DFT results

chalcopyrite AgGaS2 in I-42d by r2SCAN+rVV10 => compression modulus 72 GPa [experiment: bulk modulus = 60 GPa (isothermal, static compression)]
ordered HgSe0.5S0.5 in P-4m2 by LDA => compression modulus 62 GPa
PaRhAl5 in P4/mmm by r2SCAN => compression modulus 116 GPa
Zr4Co4Ge7 in I4/mmm by r2SCAN => compression modulus 152 GPa
La4GeTe3 in I4/mmm by r2SCAN => compression modulus 57 GPa
Fe5Ga2Si in I4/mmm by r2SCAN => compression modulus 155 GPa
NaYS2 in R-3m by r2SCAN+rVV10 => compression modulus 51 GPa
ScV2O4 in I41/amd by r2SCAN+U => compression modulus 185 GPa
Y5Te4I in I4/m by r2SCAN+rVV10 => compression modulus 59 GPa
TiW7 in P4/mmm by r2SCAN => compression modulus 291 GPa
3C-GeC by r2SCAN => compression modulus 190 GPa
CdGe2O5 in P-1 by r2SCAN+rVV10 => compression modulus 150 GPa
PbSnTe2 in R-3m by r2SCAN => compression modulus 43 GPa
EuIr4In2Ge4 in I-42m by r2SCAN => compression modulus 149 GPa
NiGaGe in F-43m by r2SCAN => compression modulus 120 GPa
Y5SbSe4 in Immm by r2SCAN+rVV10 => compression modulus 81 GPa
MgGa2SnN4 in I-42m by r2SCAN => compression modulus 163 GPa
Rb2TiTeO6 in R3 by r2SCAN+rVV10 => compression modulus 77 GPa
Ba(ClO4)2 in Fddd by r2SCAN => compression modulus 40 GPa
YFe2Al10 in Cmcm by r2SCAN => compression modulus 102 GPa
AlB2-type TiB2 by r2SCAN => compression modulus 261 GPa [experiment: bulk modulus = 252 GPa (hexagonal, from single-crystal elastic constants)]
Sr3Tm2Ge3O12 garnet by r2SCAN => compression modulus 119 GPa
Fe13O15 in P-1 by r2SCAN+U => compression modulus 154 GPa
ordered Mg0.25Hg0.5Cd0.25Se in I-42m by r2SCAN+rVV10 => compression modulus 52 GPa